{"formula": "polar orthorhombic (Pca21) HfO2", "case": "(001) film at +2% biaxial strain", "xc": "r2SCAN meta-GGA", "remark": "not checked against measurements", "unit-cell dimension a [Å]": 5.352, "unit-cell edge b [Å]": 5.130, "c lattice parameter [Å]": 5.005}
{"formula": "ZnInGaO4", "sg": "R3m", "case": "B on Ga's site, ordered model, charge +2, B relaxed off the site, no free-carrier scattering, 1e20 defects/cm³, averaged over directions", "xc": "r2SCAN + T-matrix and Boltzmann transport", "remark": "this method missed its lab check on dopants that give free carriers; the defect's scattering is probably a little low; the real, disordered material conducts heat much less well", "κ_lat at 300 K with boundary scattering (L = 20 nm) [W/(m K)]": 4.37, "κ_lat at 300 K with boundary scattering (L = 100 nm) [W/(m K)]": 6.88, "κ_lat at 300 K with boundary scattering (L = 1000 nm) [W/(m K)]": 11.0}
{"formula": "(2×1)-reconstructed Si(100) surface with one Si–OH and one Si–H per dimer, all Si–OH on the same side of the row", "case": "surface Si atom (bonded to O and 2 Si, and to O of the adsorbate; 1.4 Å below the adsorbate-free surface's top heavy atom) beside reacted HCOOH (inserted into a surface Si-Si bond), adsorbate coverage of 0.85 per nm²", "xc": "HSE06 ΔSCF on r2SCAN+rVV10 geometries", "remark": "other products may be lower", "binding energy Eb of the silicon 2p3/2 level with respect to the vacuum level of the surface without adsorbates (calibrated to one measured line) [eV]": 105.34, "Si 2p3/2 core-level shift with respect to the substrate line [eV]": 1.65}
{"formula": "low quartz (SiO2)", "case": "V_Si–V_O complex, charge 0, atom: O with 2 Si at 1.59 Å, 2.5 Å from the defect", "xc": "r2SCAN ΔSCF", "remark": "such values missed their lab check; the pair came apart as it relaxed", "O 1s core-level shift relative to the perfect crystal [eV]": -0.22, "initial-state contribution to the O 1s core-level shift relative to the perfect crystal [eV]": -0.28, "core-hole screening component of the oxygen 1s XPS chemical shift vs. the defect-free crystal [eV]": 0.06}